First-principles data

At the optB88-vdW//r2SCAN+rVV10 level, the reaction Hf(NMe2)4 → Hf(NMe2)3* + NMe2* (Hf(NMe2)4 = tetrakis(dimethylamido)hafnium) at a full inhibitor layer of (diethylamino)trimethylsilane (bound by SiMe3(NEt2) → SiC7H18N* + ½ H2; 2.0 per nm²) on W (110), bare (1.48 nm² surface unit cell) (remark: not checked against measurements; an unconfirmed saddle; its electronic state is in doubt; other bonds change too; the inhibitors move aside, over an unknown barrier) shows an energy barrier with respect to the adsorbed state of 2.27 eV.